DFT results

- NiV2O6 in P21/c: r²SCAN+U enthalpy of formation -2.08 eV/atom
- TmTaO$_{4}$ (thulium tantalate) in P2/c: r²SCAN+rVV10 enthalpy of formation -3.67 eV/atom
- Ca2BeSi2O7 in P-421m: r²SCAN enthalpy of formation -3.24 eV/atom
- SmCuSb2 in P4/nmm: GGA-PBEsol enthalpy of formation -0.70 eV/atom
- ZrGa$_{2}$ in Cmmm: r²SCAN enthalpy of formation -0.62 eV/atom
- Sc$_{2}$HfN$_{3}$ in C2/m: r²SCAN enthalpy of formation -2.17 eV/atom
- Cu$_{2}$ZnMnTe$_{4}$ in I$\bar{4}$2m: r²SCAN enthalpy of formation -0.28 eV/atom
- NaSmS$_{2}$ in R$\bar{3}$m: HSEsol enthalpy of formation -2.04 eV/atom
- HfRhGa in Pnma: r²SCAN+rVV10 enthalpy of formation -0.84 eV/atom
- LaY$_{2}$Mg$_{2}$ in Cmcm: r²SCAN enthalpy of formation -0.07 eV/atom
- full-Heusler ScAu$_{2}$Al: GGA-PBEsol enthalpy of formation -0.74 eV/atom
- In$_{2}$SnTe in I$\bar{4}$2d: r²SCAN+rVV10 enthalpy of formation -0.20 eV/atom